Calculated properties

monoclinic Al3 Ga1 N6 Sc2 (space group C2/m), C2/m site ordering, fraction of unlike pairs = 43%; LAK (remark: doubtful: it includes the strain energy of another functional's geometry); energy difference ΔE with respect to the C2/m arrangement having 57% dissimilar-atom pairs -32.04 meV/atom